DFT results

crystal & space group & case & functional & remark & result \\
\hline
GeSbSe₃ & R3m & - & DFT-LDA & - & formation energy from the elements -0.21 eV atom⁻¹ \\
Ga₅AlN₂P₄ & P3m1 & under biaxial strain of +0.8% in the (112̄0) plane & GGA-PBEsol & - & calculated band gap 0.00 eV \\
TiAg₂Au & Fmmm & - & r2SCAN meta-GGA & - & lattice constant a 5.634 angstrom; lattice constant b 5.637 angstrom; unit-cell edge length c 8.627 angstrom; calculated density 11.16 g/cm3; average distance from each atom to its closest neighbor 2.817 angstrom; average bond length from Au to its 12 closest atoms 2.897 angstrom \\
Pb₂SnS₃ & Immm & under biaxial strain of +1% in the (010) plane & HSE06 hybrid DFT & - & longest Pb bond length in the first coordination shell 3.030 angstrom; out-of-plane strain normal to (010) -0.251 % \\
AgZn₂InO₄ & I4̄2m & - & SevenNet-0+D3(BJ) (machine-learned potential) & without LO-TO splitting & highest Γ-point phonon frequency 542 cm⁻¹ \\
In6Te5S & Cm & - & PBEsol+D3(BJ) & - & calculated band gap 0.32 eV \\
Hg7S2Se2Te3 & C2/m & - & GGA-PBEsol & - & mean atomic volume 24.0 Å³ per atom \\
Al₂Se₂Te & I4₁md & -4.5% uniaxial deformation along [100] & r2SCAN meta-GGA & - & mean atomic volume 28.1 Å³ per atom \\
Cd2SSe & R3m & -3% biaxial strain in the (0001) plane & r2SCAN meta-GGA & - & lattice constant a 4.120 angstrom; unit-cell edge length c 21.41 angstrom; calculated density 5.315 g/cm3; average distance from each atom to its closest neighbor 2.552 angstrom; shortest S nearest-neighbour distance 2.528 angstrom; longest S bond length in the first coordination shell 2.542 angstrom \\
ScFeO₃ & R3̄c & - & PBEsol+DMFT & - & calculated band gap 2.90 eV \\
HfSnPtSe₆ & R3 & pressurized to 4.5 GPa & HSE12s & - & calculated direct gap Eg,dir 1.531 eV \\
Zr₃S₂Se₄ & R3 & -2% uniaxial deformation along [0001] & PET-OMat-S+D3(BJ) (machine-learned potential) & - & lowest ω_opt(Γ) (< 0 if imaginary) 70.43 cm⁻¹ \\
AgAlSiS4 & I-4 & - & r2SCAN meta-GGA & - & conduction-band effective mass 0.36 m_e \\
RhSn₂ & Fm3̄m & in the unit cell of PtSn₂ & DFT-LDA & - & N(E) within ~0.2 eV of EF 0.448 states/eV per atom; average Fermi velocity 7.620 10⁵ m/s \\
SrTeF6 & C2/m & - & GGA-PBEsol & - & mean atomic volume 22.4 Å³ per atom \\
NbRuSi & P6̄m2 & - & GGA-PBEsol & - & lowest ω_opt(Γ) (< 0 if imaginary) 131.9 cm⁻¹ \\